Crystal; Symmetry; System; Functional; Remark; Result
aqueous-phase Hf–O bond scission in the cluster model Hf(OH)₃–OTi(OH)₃ of doped or mixed HfO₂ by a HF + H₃O⁺ etchant; -; 3 further explicit waters, etchant at 1 mol/L, its parts already together, a path on which the metal first binds the new group; ωB97M-V/C-PCM//B3LYP-D4; "this method missed its lab check; includes the metal's uptake of water; the metal may hold too few waters; forms with a further bridge, which can be much lower, were left out"; "Gibbs energy of the reactant complex relative to the separated reactants (25 °C) -134.5 kJ/mol; Gibbs energy of the first transition state relative to the separated reactants (Hf-F forms, 25 °C) -102.8 kJ/mol; Gibbs energy of the first intermediate relative to the separated reactants (with the bond whole and a new group other than water on the metal, 25 °C) -194.6 kJ/mol; Gibbs energy of the second intermediate relative to the separated reactants (with the bond whole and a new group other than water on the metal, 25 °C) -170.2 kJ/mol; Gibbs energy of the third transition state relative to the separated reactants (Hf-O breaks, 25 °C) -113.1 kJ/mol"
a-HfO₂ with OH coverage of 6.7 nm⁻²; -; "C atom (bonded to 3 H and N; one of 10 alike) of intact adsorbed Ta(NMe2)5, coverage 0.84 per nm²"; HSE06 ΔSCF on r2SCAN+rVV10 geometries; "not checked against measurements; one small patch, and a learned potential made the glass; a bond of the surface opens"; core-level C 1s binding-energy shift (relative to C bonded to 3 H and N in gaseous Ta(NMe2)5) -0.61 eV
rutile SnO2; P42/mnm; In on Sn's site next to In on Sn's site, in its lowest form at each charge; HSE06; not checked against measurements; "relaxation volume (charge -1, Fermi level at the valence band top) 10.0 Å³; relaxation volume (charge -1, Fermi level at the conduction band bottom) 1.2 Å³"
NH₂ adsorbed on Al/Cu-terminated η2-CuAl (001) (b < c < a axis convention); -; -; optB88-vdW//rev-vdW-DF2; the same calculation in rev-vdW-DF2 missed its lab check; formation energy (against NH3(g) and H2(g)) -1.37 eV
Ni(CH2CHCH2)Cp adsorbed on Al/Ni-terminated NiAl(110) precovered with 4.3 C2H5 per nm²; -; 0.94 nm² cell; optB88-vdW//rev-vdW-DF2; the same calculation in rev-vdW-DF2 missed its lab check on clean surfaces; "formation energy (against Ni(CH2CHCH2)Cp(g)) -0.44 eV; change in adsorption energy from the clean surface (positive if weaker) 0.25 eV"
the aqueous oxidation of the In-P bond of In(OH)2(H2O)-PH2 (a cluster model of InP) by HO2⁻; -; 3 further explicit waters, etchant at 1 mol/L, multistep oxidation; ωB97M-V/SMD//B3LYP-D4; "this method missed its lab check; in ωB97M-V/SMD it lies below a neighboring minimum, so is no barrier from that side; includes the metal's uptake of water; the metal may hold too few waters"; Gibbs energy of the second transition state relative to the separated reactants (In-O forms, 25 °C) -343.6 kJ/mol
second transition state for cleavage of the Al–N bond in the AlN cluster model AlF₂(H₂O)-NHAl(OH)₂(H₂O) by HF₂⁻ in water; -; "3 further explicit waters, etchant at 1 mol/L, a path on which the metal first binds the new group; at this point: Al-F forms"; B3LYP-D4/C-PCM; -; "Al-N distance (bond to the leaving group) 2.002 Å; magnitude of the imaginary frequency 95 cm-1; Al-F distance (forming bond) 2.815 Å; angle between the forming bond and the bond to the leaving group 90 degrees"
zinc-blende AlP; F-43m; interstitial Li; r2SCAN with HSE06 band edges; a lower state may be missing; "highest stable charge 1 e; lowest stable charge 0.00 e"
hexagonal La₂O₃; -; vanadium atom occupying a lanthanum lattice site, charge +1, spin 1/2, about Cs symmetry, nucleus: La with 7 O at 2.37 to 2.72 Å, 3.97 Å from the atom with the most spin, mean of 2 alike; r2SCAN on HSE06 geometries; "hardly checked against measurements for such a metal; the isotropic part lacks core polarization"; "isotropic ¹³⁹La hyperfine coupling a -3.21 MHz; axial ¹³⁹La hyperfine coupling b (A∥ = a + 2b) -0.23 MHz"
the aqueous cleavage of the Si-H bond of Si(SiH3)2(OH)-H (a cluster model of silicon) by F⁻ with NH4⁺; -; 3 further explicit waters, etchant at 1 mol/L, its parts already together, associative path; ωB97M-V/C-PCM//B3LYP-D4; this method missed its lab check; "Gibbs energy barrier at 25 °C (largest rise from the reactants or any minimum reached first) 66.6 kJ/mol; log10 of the Eyring rate per bond in s⁻¹ (25 °C, 1 mol/L of preassociated etchant) 1.1"
Si2N2O; -; recoiling O atom, sinoite structure, axes c < b < a, bonded to 2 Si, 200-atom cell at 0 K, kicked along [-0.15 1 0.99], 64° from pointing at a bonded neighbour, on a line that passes 0.7 Å from the O atom 3.3 Å ahead; r2SCAN molecular dynamics; -; "greatest kinetic energy of any other atom (after a recoil of 11.9 eV) 2.3 eV; greatest kinetic energy of any other atom (after a recoil of 14.3 eV) 3.0 eV; greatest kinetic energy of any other atom (after a recoil of 15.7 eV) 3.0 eV; greatest kinetic energy of any other atom (after a recoil of 17.2 eV) 3.3 eV"
a-HfO₂/a-Al₂O₃ interface with a nearby oxygen vacancy; -; 0.9 Å into the amorphous Al2O3 from interface 1, at a site bonded to 2 Al + 1 Hf; HISS; "one site in one model; shallow levels aren't counted; a lower structure may be missing"; "stable charge with the Fermi level at the VBM of amorphous HfO2 2 e; stable charge with the Fermi level at the CBM of amorphous HfO2 0.00 e"
w-AlN; -; defect pair of a native nitrogen interstitial and a scandium atom occupying an aluminum lattice site, charge +2, spin 1/2, about Cs symmetry, nucleus: Al with 4 N at 1.83 to 1.93 Å, 1.93 Å from the atom with the most spin, mean of 2 alike; r2SCAN on HSE06 geometries; -; "quadrupole coupling eQVzz/h of ²⁷Al 18.0 MHz; net spin on the atom (in its Voronoi cell) 0.029 electrons"
adsorbate-free Ir (111) facet; -; "Si atom (in C4H12N2Si; bonded to 2 N, and to 2 Ir of the surface) of reacted SiH2(NMe2)2 (split into C4H12N2Si (on Ir) and 2 × H (on Ir)), coverage 0.98 per nm²"; r2SCAN ΔSCF on r2SCAN+rVV10 geometries; "its lab check passed, but had no case like this; other products may be lower"; core-level Si 2p3/2 binding energy (from the Fermi level, calibrated to one measured line) 99.94 eV
amorphous In-Ga oxide (In:Ga = 1:2); -; O atom (bonded to 3 Ga at 1.86 to 1.94 Å), defect-free, quenched sample 6; HSE06 on r2SCAN geometries; "such values missed their lab check; a learned potential made the glass"; quadrupole coupling C_Q of ¹⁷O 6.12 MHz
Si(100)-(2×1) with the dangling bond of every dimer atom saturated by one F; -; "surface Si atom (bonded to F and Si, and to O and Ru of the adsorbate; 0.8 Å below the adsorbate-free surface's top heavy atom) beside reacted RuO4 (split into O2Ru (on Si) and 2 × O (on Si)), coverage 0.85 per nm²"; PBEsol ΔSCF on r2SCAN+rVV10 geometries; "its lab check passed, but had no case like this; other products may be lower"; "core-level Si 2p3/2 binding energy (from the vacuum level of the adsorbate-free surface, calibrated to one measured line) 107.40 eV; core-level Si 2p3/2 binding-energy shift (relative to the substrate's own line) 1.76 eV"
gaseous Hf(GeH3)(NMe2)3; -; name: tris(dimethylamido)(germyl)hafnium; G0W0@ωB97X-D3(BJ)//ωB97X-D3(BJ); not checked against measurements; "binding energy of occupied level 13 (counted from the highest, with levels of like energy grouped) 20.0 eV; binding energy of occupied level 14 (counted from the highest, with levels of like energy grouped) 23.0 eV; binding energy of occupied level 15 (counted from the highest, with levels of like energy grouped) 27.2 eV"
low-density amorphous InGaZnO₄ (5.24 g/cm³); -; "O atom (of a hydroxyl; neighbours Ga at 1.94 Å (which has 5 O), In at 2.31 Å (6 O); H at 0.968 Å; 0.97 Å from the defect) at interstitial H (charge +1; as a hydroxyl; nearest metals Ga at 2.4 Å, Ga at 2.6 Å, In at 2.8 Å, In at 3.1 Å and Zn at 3.3 Å)"; HSE06 on r2SCAN geometries; "such values missed their lab check; a learned potential made the glass; includes a lasting rearrangement of the glass"; "quadrupole coupling C_Q of ¹⁷O -6.77 MHz; field-gradient asymmetry η 0.87"
Ga-Zn-O in the amorphous phase (Ga:Zn at. ratio 1:5); -; O atom (neighbours Zn at 1.91 Å (which has 4 O), Zn at 1.92 Å (4 O), Zn at 2.06 Å (4 O), Zn at 2.08 Å (5 O)), defect-free, quenched sample 5, 1 eV broadening, energy scale calibrated to ZnO's measured peak; r2SCAN with half a core hole; "not checked against measurements; a learned potential made the glass"; "peak cross-section of the O K-edge absorption (1st of 2 peaks) 1.12 Mb; peak cross-section of the O K-edge absorption (2nd of 2 peaks) 1.00 Mb"
wurtzite-phase Zn₀.₆₇Mg₀.₃₃O (0001) layer between two grounded Si-terminated CoSi₂ (111) contacts; -; 8 cation planes thick, ordered alloy with zigzag chains of the rarer cation, fluorite-type CoSi2 strained to fit the film, single domain; LDA on r2SCAN+rVV10 geometries; "not checked against measurements; an electrode reconstructed; an interface reacted; a band edge is near the Fermi level in r2SCAN+rVV10, so carriers may spill into the film"; out-of-plane electric field in the film (negative if it opposes the polarization) 1.5 MV/cm
the gas-phase protolysis BCl3 + HBr → BBrCl2 + HCl; -; -; r2SCAN-D4//ωB97X-D3(BJ); the same calculation in ωB97M-V missed its lab check on activation energies; activation enthalpy at 298 K (from separated reactants, singlet path) 76.1 kJ/mol
Y interstitial in a-TiO₂; -; charge +3, mean over cells' lowest sites; r²SCAN; a learned potential made the glass; "Bader charge of Y 2.32 e; net spin moment 0.0 μB"
protolytic elimination of HCl from TiHCl₃ + H₂ to form TiH₂Cl₂ in the gas phase; -; -; ωB97M-V//ωB97X-D3(BJ); this method missed its lab check on transition metals' reaction enthalpies; "reaction enthalpy at 298 K 175.7 kJ/mol; Gibbs energy of reaction at 100 °C and 1 bar 164.5 kJ/mol; Gibbs energy of reaction at 200 °C and 1 bar 161.5 kJ/mol; Gibbs energy of reaction at 300 °C and 1 bar 158.6 kJ/mol; Gibbs energy of reaction at 400 °C and 1 bar 155.8 kJ/mol"
otherwise hydrogen-terminated Ge(001) 2x1 surface; -; "reaction GeCl3* + H* → GeCl2* + HCl(g) (elimination from an adsorbed fragment; the group's Cl leaves with the other site's H) at neighbouring atoms of two dimers in one row (Ge-GeCl3 and Ge-H), 2.56 nm² cell"; r2SCAN+rVV10; -; "Cl-H distance at the transition state (a bond that the reaction forms) 1.39 Å; Ge-Cl distance at the transition state (a bond that the reaction breaks) 3.06 Å; Ge-H distance at the transition state (a bond that the reaction breaks) 2.02 Å; lower bound on the transition state's imaginary frequency 98 cm-1"